Simulation summary

formula, symmetry, system, method, formation energy [eV/atom]
Ta4Al2CN, P-3m1, -, r²SCAN, -0.7
Sn2PtS5Se, Cm, -, rVV10, -0.5
BeHg2PbS4, P-42m, -, GGA-PBEsol, -0.4
ZnCd4S4Se, P1, -, GGA-PBEsol, -0.7
AuAsTe, Pca21, "sheet, 1 layer", rVV10, 0.1
Al3VO6, Cm, -, r²SCAN, -3.1
La6CN2O3, C2/m, -, GGA-PBEsol, -2.0
ScZrSnC, P6_3mc, -, r²SCAN, -0.9
lutetium tungstate, C2/c, -, GGA-PBEsol, -2.7
Pd8Al, I4/mmm, -, GGA-PBEsol, -0.3
WPt3, P6_3/mmc, -, PET-MAD-S 1.6 (machine-learned potential), -0.2
InAl3Sb3As, P1, -, HSE, -0.3